Calculated properties

DFT-HSE06 gives a pair made of Zr replacing Hf and an interstitial N atom in monoclinic HfO2 in P21/c, no. 14 (charge +2, spin 1/2, about C1 symmetry, nucleus: Hf with 7 O at 2.02 to 2.24 Å and 1 N at 2.59 Å, 2.59 Å from the atom with the most spin) an integrated spin magnetization in the atom's Voronoi volume of 0.001 electrons and a d contribution to the site's PAW-sphere spin magnetisation of -0.001 electrons.
r²SCAN+rVV10 gives the reaction Al-O-H* + Sn(NMe2)4 → Al-O-Sn(NMe2)3* + HNMe2 (next cycle's ligand exchange; following O-H* + AlMe3 → O-AlMe2* + CH4 and then O-AlMe2* + H2O → O-AlMe(OH)* + CH4 and then O-AlMe(OH)* + H2O → O-Al(OH)2* + CH4; the grafted Al is bonded to one O and one OH of the surface) on α-cristobalite SiO2(101) surface with 4.9 single silanol groups/nm² (1.63 nm² surface cell) (remark: this method missed its lab check on barriers; a barrierless path may exist; a lower path may exist; the starting surface has a lower form) an activation energy from the adsorbed state of 0.19 eV, a transition state energy ETS referenced to the non-interacting reactants of -1.45 eV, a reverse energy barrier from the product state before desorption of 0.67 eV and an effective barrier with desorption included (largest climb from any state to a later one along the reaction path) of 0.87 eV.